Calculated properties

We ran PBE+D3(BJ) on MoSnS₃Se [P3m1, no. 156] (remark: doubtful) and found that its DOS near E_F (about ±0.2 eV) is 0.176 states/eV per atom.
When δ-niobium nitride (P = 3 GPa) is calculated with r2SCAN meta-GGA, the DOS near E_F (about ±0.2 eV) is 0.497 states/eV per atom and the mean magnitude of the group velocity on the Fermi surface is 8.188 10⁵ m/s.
We ran DFT (PBEsol) on Ga4P [P-43m] and found that its DOS near E_F (about ±0.2 eV) is 0.367 states/eV per atom.
When a 2D slab of NbTe₂ (niobium ditelluride) is calculated with DFT (PBEsol), the DOS near E_F (about ±0.2 eV) is 1.141 states/eV per atom and the average in-plane Young's modulus of the sheet is 40.55 N/m.
We ran DFT (PBEsol) on Ca₃HfCAs₂ [P-6m2, no. 187] (remark: doubtful) and found that its DOS near E_F (about ±0.2 eV) is 0.382 states/eV per atom.
We ran DFT (PBEsol) on Bi2FeAlO6 [Fm-3m] (remark: doubtful) and found that its DOS near E_F (about ±0.2 eV) is 0.400 states/eV per atom and its largest atomic spin magnetic moment is 0.892 μ_B.
When Nb₂Si₃C₅ [R3m, no. 160] is calculated with LAK, the DOS near E_F (about ±0.2 eV) is 0.281 states/eV per atom.
We ran DFT (PBE) on NaLiHg [P-6m2] and found that its DOS near E_F (about ±0.2 eV) is 0.509 states/eV per atom, its mean magnitude of the group velocity on the Fermi surface is 6.983 10⁵ m/s, its Hill shear modulus is 7.90 GPa, its aggregate Young's modulus Y (VRH) is 20.79 GPa, its single-crystal elastic constant C11 is 35.33 GPa and its single-crystal elastic constant C12 is 14.55 GPa.